Calculated properties

r2SCAN+rVV10 gives wurtzite Al0.67Sc0.33N with Y on 16.7% of the cation sites ((0001) film at -3% biaxial strain, one quasi-random Al24Sc16Y8N48 cell, uniform polarization reversal through the layered hexagonal structure) (remark: not checked against measurements) a transition-state energy for polarization switching, relative to the initial polar state of 328.6 meV per formula unit and an energy of the polarization-reversed state with respect to the starting state, for a fixed dopant arrangement of -0.6 meV per formula unit.